* PdCuZn2 intermetallic (space group P4/mmm, No. 123): r2SCAN mass density 9.44 g/cm³, energy relative to the most stable decomposition products 22 meV per atom, cohesive energy 3.07 eV per atom, density of states at the Fermi energy 0.31 per eV per atom
* potassium indium vanadium oxide K3InV2O8 (space group P-3m1, No. 164): r2SCAN self-trapping energy EST for electrons 0.83 eV, depth of the electron polaron state below the conduction band minimum 1.92 eV